First-principles data

crystal, space group, method, remark, enthalpy of mixing ΔH_mix from the Cmcm end members Au3InBi2 and Au3InSb2 [meV per atom]
monoclinic Au6BiIn2Sb3, Pm, optB88-vdW, doubtful: it includes the strain energy of another functional's geometry, -0.633